With HSE, we obtain for orthorhombic Mg3TeSe2 (Immm) (ε_biax = +2% in the (010) plane, all other strains zero) an electron band mass of 0.26 m₀.

Calculations on delta-VPO5 ([001] axis strained uniaxially by +1%) with HSE yield an electron band mass of 2.83 m₀.

With mBJ, we obtain for orthorhombic strontium calcium titanium oxide (SrCaTiO4) (Cmcm) (fixed SrCaGeO4 cell) (remark: doubtful) an electron band mass of 0.76 m₀.

Calculations on fergusonite LaNbO4 (C2/c) with GGA-PBEsol (remark: doubtful: the cell's symmetry or starting geometry may have kept it from a lower structure) yield an electron band mass of 2.28 m₀.

Calculations on monoclinic Na4K2I5Cl (C2/m) (+2.4% shear deformation between [010] and [001]) with WC yield an electron band mass of 0.32 m₀.

Calculations on cubic yttrium carbide (Y4C3) (I-43d) (pressure: 3 GPa) with r²SCAN yield an electron band mass of 0.19 m₀.

Calculations on orthorhombic barium calcium mercury phosphide (BaCaHgP2) (Cmc21) with GLLB-SC yield an electron band mass of 0.21 m₀.

Calculations on C4Cl4S3 (P-1) (at 1.5 GPa) with rVV10 yield an electron band mass of 1.58 m₀.

With r²SCAN, we obtain for catangasite (Ca3Ga3Si2TaO14) an electron band mass of 0.72 m₀.

Calculations on monoclinic barium strontium aluminum fluoride (BaSrAl2F10) (C2) (fixed BaSrGa2F10 cell) with HSE yield an electron band mass of 0.55 m₀.

Calculations on monoclinic CuNCO (Cm) (+3.6% strain along the [010] axis, no transverse cell relaxation) with r²SCAN+rVV10 yield an electron band mass of 1.28 m₀.

With HSE, we obtain for α-cristobalite SiO2 an electron band mass of 0.55 m₀. Measurements on SiO2 (amorphous) find an electron mass of 0.5 m_e (film, tunnelling effective mass, thermally grown thin oxide, Fowler-Nordheim tunnelling).

With GGA-PBEsol, we obtain for trigonal magnesium nitride (Mg3N2) (P-3m1) (ε_biax = +1.5% in the (11-20) plane) an electron band mass of 0.16 m₀.

Calculations on tetragonal Sr2STe (P4/nmm) with r²SCAN yield an electron band mass of 0.41 m₀.

Calculations on monoclinic Hg3HfSe2Br6 (P21/c) (+1.12% shear deformation between [100] and [010]) with r²SCAN yield an electron band mass of 0.48 m₀.

With TASK, we obtain for orthorhombic Ga2SeTe2 (Imm2) ([100] axis strained uniaxially by +0.75%) (remark: doubtful) an electron band mass of 0.36 m₀.

Calculations on triclinic C10H11NTe (P-1) (pressure: 1 GPa) with rVV10 yield an electron band mass of 1.99 m₀.

With r²SCAN+D3(BJ), we obtain for orthorhombic C3H20N4O10 (Fmm2) (pressure: 2 GPa) an electron band mass of 0.63 m₀.

Calculations on LiReO4 (I41cd) with r²SCAN (remark: doubtful: two programs disagree under PBEsol) yield an electron band mass of 5.37 m₀.

With r²SCAN, we obtain for cubic Ag3SO4F (P-43m) (ε_biax = -2.4% in the (001) plane) an electron band mass of 0.43 m₀.

Calculations on ramsdellite-type TiO2 ([010] axis strained uniaxially by -1.5%) with GFN1-xTB (tight binding) (remark: doubtful) yield an electron band mass of 3.38 m₀. Measurements on unstrained TiO2 (anatase, I41/amd) find an electron mass of 1 m_e (single crystal).

Calculations on cubic sodium gold hafnium telluride (NaAu3HfTe4) (P-43m) (ε_biax = +3.6% in the (001) plane, all other strains zero) with HSE yield an electron band mass of 0.17 m₀.

Calculations on orthorhombic barium bismuth copper selenide (BaBiCuSe3) (Cmcm) (fixed BaBiCuTe3 cell) with r²SCAN yield an electron band mass of 0.30 m₀.

Calculations on Li4Hf2Se5S (Pm) with GGA-PBEsol yield an electron band mass of 0.55 m₀.

Calculations on tetragonal BeCdGeO4 (I-4) with PBEsol+D3(BJ) yield an electron band mass of 0.32 m₀.

Calculations on tetragonal PbB2S4 (I422) with GGA-PBEsol (remark: doubtful) yield an electron band mass of 0.78 m₀.

With r²SCAN+D4, we obtain for orthorhombic C3H5N3O8 (Cmc21) (pressure: 4 GPa) (remark: doubtful) an electron band mass of 6.35 m₀.

Calculations on tetragonal Fr2AsOF5 (I4mm) with DFT-LDA yield an electron band mass of 0.64 m₀.

Calculations on KZnCoH6 (P312) (at 5 GPa) with r²SCAN yield an electron band mass of 1.24 m₀.

With WC, we obtain for tetragonal Cu2CdSiSe4 (I-42m) an electron band mass of 0.05 m₀.

With r²SCAN, we obtain for tetragonal barium bismuth palladium oxide (BaBi2PdO5) (P4/mbm) (remark: doubtful) an electron band mass of 1.45 m₀.

Calculations on rhombohedral Al7As4Sb3 (R3) ([0001] axis strained uniaxially by +0.8%) with mTASK yield an electron band mass of 0.32 m₀.